Calculated properties

r2SCAN+rVV10 with HSE06 band edges run on SnSe₂(0001) grown on ScPO₄(100) finished: valence offset (film less substrate) = 2.72 eV, conduction offset (film less substrate) = -2.72 eV